DFT results

HSE06 run on beta-TiAl2O5, +2.4% biaxial strain in the (001) plane, other dimensions held finished: calculated direct gap Eg,dir = 4.843 eV